Computed values

DFT-PBE gives orthorhombic neodymium scandium oxide (NdScO$_{3}$) (Pnma) an elastic constant C33 of 273 GPa, an elastic constant C44 of 82.3 GPa and an elastic constant C66 of 97.9 GPa.